| formula | space group | system | functional | Seebeck coefficient at 300 K (doping 1e+18 per cm³) [μV/K] | Seebeck coefficient at 300 K (doping 1e+19 per cm³) [μV/K] | Seebeck coefficient at 300 K (doping 1e+20 per cm³) [μV/K] | Seebeck coefficient at 300 K (doping 1e+21 per cm³) [μV/K] |
|---|---|---|---|---|---|---|---|
| Nb2NiRuSn2 | I-42d | electrons | HSE06+SOC | -491 | -296 | -126 | -36 |